{"compound": "Si substituting for W in free-standing monolayer 2H-WS2", "method": "dielectric-dependent range-separated hybrid r²SCAN", "most stable charge with Fermi level in mid gap [e]": 0.00, "highest stable charge [e]": 1, "lowest stable charge [e]": -2}
{"compound": "Y substituting for S in free-standing monolayer 2H-MoS2", "method": "rev-vdW-DF2", "most stable charge with Fermi level in mid gap [e]": 0.00}
{"compound": "O on an outer site of S in free-standing monolayer TiS3", "method": "rev-vdW-DF2", "most stable charge with Fermi level in mid gap [e]": 0.00}
{"compound": "W-site Ti paired with a neighbouring Se vacancy in free-standing ML 2H-WSe2", "method": "rev-vdW-DF2", "most stable charge with Fermi level in mid gap [e]": -1}
{"compound": "V_S–V_S vacancy pair (adjacent sites, same plane) in free-standing puckered ML SnS", "method": "r²SCAN+rVV10", "remark": "a further charge may be stable", "most stable charge with Fermi level in mid gap [e]": 0.00}
{"compound": "Re on Mo's site beside a vacancy of Te in free-standing monolayer 2H-MoTe2", "method": "rev-vdW-DF2", "most stable charge with Fermi level in mid gap [e]": 0.00}
{"compound": "B substituting for N in free-standing single-layer h-BN", "method": "r²SCAN+rVV10", "most stable charge with Fermi level in mid gap [e]": 0.00}
{"compound": "O adatom on freestanding monolayer 1T-SnSe2", "method": "dielectric-dependent range-separated hybrid r²SCAN", "most stable charge with Fermi level in mid gap [e]": 0.00, "highest stable charge [e]": 2, "lowest stable charge [e]": 0.00}